DFT results

TaK$_{3}$O$_{8}$ (I$\bar{4}$2m), (001) plane strained biaxially by -1.6%
functional: PET-OMAD-S (machine-learned potential)
energy relative to the unstrained cell: 2.368 meV/atom
mean in-plane stress, positive in tension: -1.663 GPa

TlGeN$_{2}$ (P6$_{3}$/mmc)
functional: GGA-PBE
density of states within about 0.2 eV of the Fermi level: 0.350 states/eV per atom

WTe$_{2}$, two-dimensional (2D) nanosheet
functional: HSEsol
electron affinity: 3.70 eV

GeP, sheet, +0.5% biaxial strain in its plane
functional: DFT-LDA
computed band gap: 1.51 eV